DFT results

At the PBEsol on HSE06+D3(BJ) geometries level, an O dangling bond (backed by one Hf) (charge +1; 0.3 Å into the amorphous HfO2 from the interface; nearest its centre are O at 0.0 Å, Se at 1.7 Å and Hf at 2.1 Å) in a stack of single-layer WSe$_2$ with an amorphous HfO$_2$ overlayer (remark: atoms' shifts narrowly missed their lab check; one small model of the interface; includes a wider rearrangement of the stack; atoms move off their sites) shows an initial-state Se 3d binding-energy shift caused by the defect (one atom 3.4 Å from the defect's centre) of 0.27 eV, an initial-state Se 3d binding-energy shift caused by the defect (one atom 3.5 Å from the defect's centre) of 0.27 eV, an initial-state Se 3d binding-energy shift caused by the defect (one atom 3.7 Å from the defect's centre) of 0.28 eV, an initial-state W 4f binding-energy shift caused by the defect (one atom 3.7 Å from the defect's centre) of 0.28 eV, an initial-state O 1s binding-energy shift caused by the defect (one atom 3.7 Å from the defect's centre) of 0.01 eV and an initial-state W 4f binding-energy shift caused by the defect (one atom 3.9 Å from the defect's centre) of 0.34 eV.